First-principles data

r2SCAN+D3(BJ) run on chalcopyrite CuAlSe₂, -1% biaxial strain in the (100) plane finished: calculated band gap = 1.54 eV [measured: unstrained CuAlSe2 (chalcopyrite, I-42d): band gap = 2.7 eV (direct)]
HSE06 run on InGa₂As₃ (space group P6₃mc), on the lattice of InGa2P3 finished: calculated minimum direct energy gap = 1.254 eV
MACE-MPA-0 (machine-learned potential) run on HfZr₃Mo₆Cr₂ (space group R3m) finished: polycrystalline shear modulus in the Voigt-Reuss-Hill approximation = 63.61 GPa, Young's modulus E in the Hill approximation = 169.6 GPa, maximum zone-centre phonon frequency ω_max of the modelled cell = 228.8 cm^-1, alloy formation enthalpy from the R3̄m parent compounds Hf₂Mo₃Cr and Zr₂Mo₃Cr = 0.567 meV per atom, Poisson's ratio (Voigt–Reuss–Hill average) = 0.333, aggregate compressional wave velocity VP = 5.323 km s⁻¹
HSE06 run on Mg₂PbSnSe₄ (space group Pmm2) finished: volume per atom = 24.7 Å³ per atom
MACE-MPA-0 (machine-learned potential) run on Mo2TaVC4 (space group R-3m) finished: volume per atom = 10.3 Å³ per atom
r2SCAN run on Cs2KAt3 (space group P-3m1), on the lattice of Rb2KAt3 finished: lowest Γ-point phonon frequency excluding acoustic modes (imaginary reported as negative) = 36.42 cm^-1, relative permittivity εr (electronic contribution, averaged over directions) = 3.106, orientationally averaged refractive index in the long-wavelength limit = 1.762, extraordinary minus ordinary refractive index = 0.009
PBEsol run on Nb₁₀CoRh (space group C2/m), -1.5% biaxial strain in the (100) plane finished: longest Co–neighbour distance in the first coordination sphere = 2.802 Å, lattice strain Δd/d0 of the (100) planes = 1.676 %
HSE06 run on CuIr₃ (space group Cmmm), -1.2% uniaxial strain along [100] finished: electronic DOS in a window of about ±0.2 eV centered on the Fermi energy = 0.980 states/eV per atom, mean Fermi velocity ⟨vF⟩ = 4.502 10⁵ m/s, energy relative to the unstrained structure = 2.052 meV per atom, applied uniaxial stress (σ > 0 for tension) = -4.291 GPa